Computed values

Crystal & Space group & System & Theory & Remark & Result \\
\hline
Mo & Im-3m & randomly placed interstitial O atoms, 3.0 per 100 lattice sites & PBEsol & - & minimum O–O nearest-neighbor distance 2.56 Å; smallest separation between any oxygen atom and its nearest molybdenum neighbour 1.95 Å; minimum Mo–Mo nearest-neighbor distance 2.43 Å \\
Ru adatom on a free-standing 1H-MoTe2 monolayer containing a single top-layer Te vacancy & - & - & r²SCAN+rVV10 & not checked against measurements; from below, a trap on the path costs more to leave & energy barrier for penetration through the sheet from above, measured from the landing site 3.09 eV; through-layer migration barrier for an atom landing on the lower face, relative to its landing site 0.21 eV \\
Si(110):H (1 H per top Si) & - & etch step (*Si)(*SiH)2Si(OH) + H2O(g) → (*Si)(*SiH)Si(OH)2 + *SiH2 (H2O breaking the Si-Si chain bond), lateral cell size: 1.25 nm² & rev-vdW-DF2//r²SCAN+rVV10 & r2SCAN+rVV10 missed its lab check on barriers & reaction barrier measured from the adsorbed initial state 2.05 eV; transition-state energy relative to the separated reactants 1.71 eV; E_a (reverse) 1.40 eV \\
amorphous oxide of In and Zn in the atomic ratio 2:1 & - & In atom (neighbours O at 2.12, 2.14, 2.16 and 2.17 Å; nearest metal In at 3.04 Å; 4.9 Å from the defect) with the most spin in its sphere at an O vacancy holding one H (charge 0; as H on metal; the missing O was bonded to 4 In; nearest metals In at 2.0 Å, In at 2.2 Å, In at 2.2 Å, In at 2.7 Å and Zn at 3.6 Å) & LAK on r²SCAN geometries & not checked against measurements; a learned potential made the glass; it may ionize in a larger cell; the isotropic part lacks core polarization; this form is never the stable one in HSE06 & a_iso(¹¹⁵In) 2101 MHz; principal value of A(¹¹⁵In) with the smallest magnitude 2038 MHz; ¹¹⁵In A-tensor principal value (middle by absolute value) 2039 MHz; strongest principal hyperfine coupling to the indium-115 nucleus 2226 MHz \\
Ti(0001) with a terrace F density of 0.8 per nm² & - & etch step *TiF2 + *F → TiF3(g) (the Ti is an adatom, and takes F from the terrace), in-plane supercell area: 1.19 nm2 & transition-state theory on RPBE//r²SCAN+rVV10 & not checked against measurements; its electronic state is in doubt; r2SCAN+rVV10's magnetism here may be an artefact; the products lie above the transition state & log10 of the barrier-crossing rate constant in s⁻¹ at 25 °C 2.9; log10 of the barrier-crossing rate constant in s⁻¹ at 250 °C 7.3; log10 of the barrier-crossing rate constant in s⁻¹ at 600 °C 9.6 \\
gas-phase reaction Al(OEt)3 + H2S → Al(OEt)2(SH) + EtOH & - & - & PBE0-D3(BJ) & not checked against measurements & enthalpy of reaction at 298 K 15.4 kJ mol⁻¹; reaction entropy change at 298 K, 1 bar 30 J/(mol K) \\
amorphous InGaZnO4 generated with a cooling rate of 3 K/ps & - & Zn atom (bonded to 4 O; 3.06 Å from the defect) at interstitial H (charge -1; as a hydroxyl; nearest metals Ga at 2.4 Å, Zn at 2.6 Å, Ga at 2.6 Å, In at 2.7 Å and In at 2.9 Å) & HSE06 on r²SCAN geometries & such values missed their lab check; a learned potential made the glass; metals trap two of the electrons, and in HSE06 such forms are almost never as stable as charge +1; includes a lasting rearrangement of the glass & ⁶⁷Zn quadrupolar coupling constant C_Q 17.2 MHz \\
reaction SiI* → I* + Si* on Si-terminated ZrSi2(021) (axes c < a < b) & - & - & RPBE//rev-vdW-DF2 & - & activation energy from the adsorbed reactant 0.64 eV \\
HF-induced splitting of In(OH)2(H2O)-PH2 (InP model cluster) at its In–P bond under aqueous conditions & - & no further explicit waters, etchant at 1 mol/L, a path on which the metal first binds the new group & ωB97M-V/C-PCM//B3LYP-D4 & this method missed its lab check; the metal has fewer neighbors than in many solids, so may react far more easily than its film; the metal may hold too few waters; ωB97M-V's barriers on metals are below measured ones & largest free energy barrier at 25 °C measured from the reactants or any preceding on- or off-pathway minimum 115.3 kJ mol⁻¹; log10 of the per-bond transition state theory rate in s⁻¹ at 25 °C in 1 M etchant -7.4 \\
free pair of neutral sodium and ruthenium atoms & - & lowest-lying state found, measured from the free-atom dissociation limit & scalar-relativistic ωB97M-V & not checked against measurements & interaction energy ΔE_int at 1.1 Å 53.38 eV; interaction energy ΔE_int at 1.2 Å 34.50 eV; interaction energy ΔE_int at 1.3 Å 21.90 eV; interaction energy ΔE_int at 1.4 Å 14.02 eV; interaction energy ΔE_int at 1.5 Å 9.129 eV; interaction energy ΔE_int at 1.6 Å 6.100 eV \\
amorphous SiO2 dried to 1.4 free OH per nm², with strained Si atoms exposed & - & reaction [C6H5N]H* + HfCl4 → [C6H5N]HfCl3* + HCl at a full inhibitor layer of aniline (bound by aniline → C6H6N* + H*; 1.4 per nm²), less one molecule per cell,, A = 1.45 nm², P = 10 Pa & transition-state theory on r²SCAN+rVV10 & not checked against measurements; an unconfirmed saddle; one patch of a glass that a learned potential made; the slab has a lower form; with estimated vibrations & log10 A (s⁻¹), reaction from the adsorbed state, 250 °C 13.1; decadic logarithm of the rate coefficient in s⁻¹ for reaction out of the adsorbed state at 250 °C -5.0 \\
gas-phase reaction Ge(acac)2 + H2O → Ge(OH)(acac) + Hacac & - & acac: acetylacetonato & ωB97M-V & not checked against measurements; the barrier from the reactants' complex may be much higher & enthalpy of activation at 298 K (one step, relative to separated reactants) 33.8 kJ mol⁻¹; ΔG‡ (298 K, 1 bar), one step, relative to separated reactants 77 kJ mol⁻¹; ΔG‡ (500 K, 1 bar), one step, relative to separated reactants 107 kJ mol⁻¹; ΔG‡ (700 K, 1 bar), one step, relative to separated reactants 137 kJ mol⁻¹; ΔS_act at 298 K, 1 bar (one step, reactants at infinite separation) -144 J/(mol K) \\
layered hexagonal phase of GaN with an indium cation fraction of 33.3%, constrained to stay flat & - & +2% biaxial strain relative to the wurtzite phase's (0001) plane, one Ga32In16N48 SQS cell & PBEsol & not checked against measurements & a lattice parameter 3.365 Å; c-axis lattice constant 5.058 Å \\
monoclinic ZrO2 & P21/c & Cu on Zr's site, charge +1, spin 1, about C1 symmetry, nucleus: O with 3 Zr at 2.04 to 2.19 Å, 2.85 Å from the atom with the most spin & PBEsol on HSE06 geometries & a lower, rearranged state exists & ¹⁷O isotropic hyperfine coupling constant -1.01 MHz; b(¹⁷O) in A∥ = a + 2b -3.58 MHz; ¹⁷O quadrupole coupling constant 1.24 MHz; Voronoi atomic spin population ρ 0.045 electrons \\
Σ19 (32-50) twin boundary in WC-type WC & - & - & r2SCAN & - & shortest carbon-carbon distance 2.45 Å; minimum C-W distance 2.04 Å; shortest tungsten-tungsten distance 2.73 Å \\
adsorbate-free Cu2O(111) & - & ordered monolayer of the phosphonic acid C7H9O3P (R-PO(OH)2 → RPO3H* + H*, R = benzyl, H* on a surface anion) & optB88-vdW on rev-vdW-DF2 geometries & not checked against measurements; a non-stoichiometric surface may be more stable; a small difference, which magnifies errors; at one density or more, not every molecule is bonded to the surface; at one density or more, protons moved, so the layer isn't quite the equation's product; at one density or more, includes a rearrangement of the surface & grafting energy per additional molecule between grafting densities of 3.23 and 4.84 nm⁻² (negative = favourable) -1.8 eV \\
sapphire (Al2O3) & - & La_Al, charge +2, spin 1, about C1 symmetry, nucleus: Al with 6 O at 1.78 to 2.07 Å, 2.0 Å from the atom with the most spin, mean of 2 alike & r²SCAN on HSE06 geometries & the isotropic part lacks core polarization & isotropic hyperfine parameter a for ²⁷Al -5.86 MHz; axial hyperfine coupling constant b of ²⁷Al with A∥ = a + 2b -0.28 MHz \\
substrate-free Hf0.5Zr0.5O2 film 8 cation layers thick, cut parallel to the (100) plane of the tetragonal P42/nmc crystal & - & orientation given in the axes of a 3.6 × 3.6 × 5.2 Å cell, Hf planes alternating with Zr planes, 5 H2O per surface, in-plane cell area 37 Å² & r²SCAN on r²SCAN+rVV10 geometries & not checked against measurements & energy with respect to the bulk monoclinic (P21/c) phase and isolated H2O at 0 K -111.5 meV per cation; energy of the uncleaved crystal above the bulk monoclinic phase (space group P21/c) 113.7 meV per cation \\
amorphous Si3N4 with surface densities of 4.3 NH2 and 4.3 NH per nm² & - & reaction N-H* + Hf(MeCp)2Me2 → N-Hf(MeCp)2Me* + CH4 (Hf(MeCp)2Me2 = dimethylbis(methylcyclopentadienyl)hafnium) at a full inhibitor layer of acetic acid (bound by AcOH + NH2* → C2H3O2* + NH3; 4.3 per nm²), 1.16 nm² periodic slab model & r²SCAN+rVV10 & one patch of a glass that a learned potential made; the slab has a lower form & d(H–C) of the reacting pair at the TS 1.30 Å; d(Hf–N) of the reacting pair at the TS 3.03 Å; d(N–H) of the reacting pair at the TS 1.45 Å; d(Hf–C) of the reacting pair at the TS 2.50 Å \\
Ta adatom on free-standing 1L 1H-WSe2 with one top-face Se atom exchanged for O & - & at the first-order saddle point of the penetration path & r²SCAN+rVV10 & the highest hop lies on one face, not in the crossing & z coordinate relative to the sheet's mid-plane -3.67 Å; atoms-in-molecules (AIM) charge on Ta 0.56 e; Hirshfeld magnetic moment of Ta 3.63 μB; total spin moment of the cell 5 μB; shortest Ta-Se distance 2.55 Å; sheet deformation energy 0.09 eV \\
amorphous multicomponent oxide with In, Ga and Zn cations in a mole ratio of 2:1:2 & - & O atom (bonded to 1 In, 1 Ga and 1 Zn; 2.60 Å from the defect) at an O vacancy (charge +2; the missing O was bonded to 1 In and 2 Ga; nearest metals Ga at 2.6 Å, In at 2.7 Å, Ga at 2.8 Å, Zn at 3.3 Å and Ga at 3.3 Å) & HSE06 on r²SCAN geometries & such values missed their lab check; a learned potential made the glass & nuclear quadrupole coupling constant C_Q of ¹⁷O 4.91 MHz \\
gaseous GaF3(SMe2) & - & name: (dimethyl sulfide)trifluorogallium & binary-encounter-Bethe (BEB) theory on Hartree-Fock orbitals with an ωB97M-V threshold & not checked against measurements & peak total electron-impact ionisation cross-section 13.1 Å²; electron energy E_max at peak ionization cross section 96 eV \\
the gas-phase reaction [ZnEtCl]2 → 2 ZnEtCl & - & - & PBE0-D3(BJ) & not checked against measurements & ΔH_diss(298 K) 69.7 kJ mol⁻¹; reaction entropy change at 298 K, 1 bar 159 J/(mol K) \\
amorphous In-Ga-Zn oxide (In:Ga:Zn = 1:2:1) & - & Ga atom (bonded to 5 O at 1.86 to 2.01 Å), defect-free, quenched sample 3 & HSE06 on r²SCAN geometries & such values missed their lab check; a learned potential made the glass & ⁷¹Ga quadrupolar coupling constant C_Q 8.1 MHz \\